DFT results

potassium trichloride in #166 / HSE06 hybrid DFT / density: 1.513 g/cm³ / mean distance to the nearest neighbour: 2.506 Å / lattice constant a: 5.090 Å / lattice constant c: 21.35 Å / mean distance from Cl to its nearest neighbour: 2.272 Å
Lu₂ZrN₃ in #164 / r2SCAN meta-GGA / density: 10.48 g/cm³ / mean distance to the nearest neighbour: 2.321 Å / lattice constant a: 3.300 Å / lattice constant c: 8.116 Å / mean distance from the Lu site to its 6 nearest neighbours: 2.354 Å
K₂ScRuO₆ in #225 / r2SCAN meta-GGA / density: 4.206 g/cm³ / mean distance to the nearest neighbour: 2.092 Å / lattice constant a: 7.967 Å / mean distance from the Sc site to its 6 nearest neighbours: 2.101 Å
Ba₄PIBr₄ in #8 / r2SCAN meta-GGA / density: 4.097 g/cm³ / mean distance to the nearest neighbour: 3.266 Å / lattice constant a: 20.49 Å / lattice constant b: 4.871 Å / lattice constant c: 8.926 Å / β of the conventional cell: 110.9 °
HgPb₃Se₃Te in #160, at 2 GPa / r2SCAN meta-GGA / density: 8.960 g/cm³ / mean distance to the nearest neighbour: 2.822 Å / shortest distance from Pb to its first shell of neighbours: 2.968 Å / longest distance from Pb to its first shell of neighbours: 3.515 Å / change in volume: -15.05 %
KLiO in #139 / HSE06 hybrid DFT / density: 1.738 g/cm³ / mean distance to the nearest neighbour: 2.089 Å / lattice constant a: 9.427 Å / lattice constant c: 5.335 Å / mean distance from the Li site to its 2 nearest neighbours: 1.770 Å
monteponite (cadmium oxide) / r2SCAN+rVV10 / density: 8.281 g/cm³ / mean distance to the nearest neighbour: 2.344 Å / lattice constant a: 4.687 Å / mean distance from the Cd site to its 4 nearest neighbours: 2.344 Å; vs experimental value: density 8.2 g/cm³ (rock-salt), a = 4.689 Å (298 K)
NbZr3C2N2 in Cmmm / r2SCAN meta-GGA / density: 7.184 g/cm³ / mean distance to the nearest neighbour: 2.282 Å / lattice constant a: 6.482 Å / lattice constant b: 9.219 Å / lattice constant c: 3.238 Å / mean distance from the Nb site to its 6 nearest neighbours: 2.269 Å
PtSn in Pnma / r2SCAN meta-GGA / density: 13.28 g/cm³ / mean distance to the nearest neighbour: 2.668 Å / lattice constant a: 6.112 Å / lattice constant b: 3.988 Å / lattice constant c: 6.438 Å / mean distance from Pt to its 10 nearest neighbours: 2.915 Å; vs experimental value: PtSn (niggliite, nickeline group, P63/mmc): density 13.18 g/cm³
MgSrPdAg in #160 / r2SCAN meta-GGA / density: 5.499 g/cm³ / mean distance to the nearest neighbour: 2.827 Å / lattice constant a: 4.620 Å / lattice constant c: 15.98 Å / mean distance from the Sr site to its 14 nearest neighbours: 3.537 Å
CaAgGeSi₂ in #107 / r2SCAN meta-GGA / density: 4.694 g/cm³ / mean distance to the nearest neighbour: 2.687 Å / lattice constant a: 4.358 Å / lattice constant c: 10.31 Å / mean distance from the Ag site to its 5 nearest neighbours: 2.534 Å
Mn₄Zn₃GaGe₄ in #38 / r2SCAN meta-GGA / density: 7.215 g/cm³ / mean distance to the nearest neighbour: 2.518 Å / lattice constant a: 5.434 Å / lattice constant b: 5.436 Å / lattice constant c: 12.09 Å / mean distance from Ga to its 9 nearest neighbours: 2.666 Å